Calculated properties

formula, space group, system, method, intragranular κ_lat along the a axis (grain size 100 nm) [W m-1 K-1], "single-grain lattice thermal conductivity κl (b axis, 100 nm grain) [W m-1 K-1]", lattice thermal conductivity κL of an individual 100 nm crystallite along the c axis [W m-1 K-1]
chromium tungsten oxide CrWO4, Cmmm, at 300 kelvin, r2SCAN+U, 15, 13, 34